First-principles data

Compound & System & Method & Remark & Result \\
\hline
Q³ α-cristobalite SiO2(101) surface (4.9 SiOH nm⁻²) & band of the Si-O stretch of OH bonded to Si (mixed with the motion of the slab's own bonds; the higher in wavenumber of 2 such; 2 modes per cell) at the reacting site after the step O-H* + SiMe3(NC4H8) → O-SiMe2(NC4H8)* + CH4, 1.6 nm² cell & PBEsol & such values missed their lab check in r2SCAN+rVV10; the product may have lower forms & harmonic wavenumber (intensity-weighted mean) 964 cm-1 \\
clean Mo(110) surface & band of the Ti-Cl stretch of Cl bonded to Mo and Ti (one mode per cell) at the reacting site before the step TiCl3* → TiCl2* + Cl* (earlier: TiCl4 dissociates at its bond to Cl), 1.1 nm² cell & PBEsol & such values missed their lab check in r2SCAN+rVV10 & harmonic wavenumber 357 cm-1 \\